* NiAs-type MgTe (P63/mmc), +2% biaxial strain in the (10-10) plane, other dimensions held: SevenNet-l3i5+D3(BJ) (machine-learned potential) E(ε) − E(0) 7.135 meV/atom, mean in-plane stress (negative in compression) 2.161 GPa
* glaserite-type K1.5Na0.5CrO4, (10-10) in-plane biaxial strain of +1%: DFT (PBEsol) E(ε) − E(0) 0.421 meV/atom, mean in-plane stress (negative in compression) 0.626 GPa
* rhombohedral ordered Ba0.5Sr0.5TiO3 (R3m), (0001) in-plane biaxial strain of -2.4%: DFT (PBE) E(ε) − E(0) 15.81 meV/atom, mean in-plane stress (negative in compression) -8.278 GPa
* orthorhombic ordered Hf1.5Zr1.5AlN (Amm2), (100) in-plane biaxial strain of +2.4%: PET-OMat-S (machine-learned potential) E(ε) − E(0) 14.64 meV/atom, mean in-plane stress (negative in compression) 5.442 GPa
* rhombohedral ordered Ge0.6Si0.4 (R3m), (0001) in-plane biaxial strain of -0.8%: GFN1-xTB (tight binding) E(ε) − E(0) 1.493 meV/atom, mean in-plane stress (negative in compression) -1.293 GPa
* monoclinic ordered ZnSn0.5Ge0.5O3 (C2/m), +2% strain along the [001] axis, no transverse cell relaxation: PET-MAD-S 1.6 (machine-learned potential) E(ε) − E(0) 3.582 meV/atom, uniaxial stress σ (positive in tension) 4.956 GPa
* GeSi4C5 (R3m), -1.5% biaxial strain in the (0001) plane: PET-OMat-S (machine-learned potential) E(ε) − E(0) 8.455 meV/atom, mean in-plane stress (negative in compression) -8.651 GPa
* trigonal Al3P2As (P3m1), sheared by +2.25% between the [1-100] and [11-20] axes: PET-MAD-S 1.6 (machine-learned potential) E(ε) − E(0) 1.471 meV/atom, τ 1.038 GPa
* monoclinic ordered W0.5Mo0.5Si2 (C2/m), ε_biax = -4.5% in the (001) plane, all other strains zero: PET-MAD-S 1.6 (machine-learned potential) E(ε) − E(0) 98.69 meV/atom, mean in-plane stress (negative in compression) -30.08 GPa
* orthorhombic Rb2AgSb (Cmcm), (100) in-plane biaxial strain of -0.8%: PET-OMat-S (machine-learned potential) E(ε) − E(0) 0.581 meV/atom, mean in-plane stress (negative in compression) -0.300 GPa
* hexagonal ordered W0.5Mo0.5N (P6_3/mmc), (0001) in-plane biaxial strain of -1.6%: PET-MAD-S 1.6 (machine-learned potential) E(ε) − E(0) 9.686 meV/atom, mean in-plane stress (negative in compression) -10.11 GPa
* TiN, (110) in-plane biaxial strain of -1.5%: GFN1-xTB (tight binding) E(ε) − E(0) 4.606 meV/atom, mean in-plane stress (negative in compression) -5.939 GPa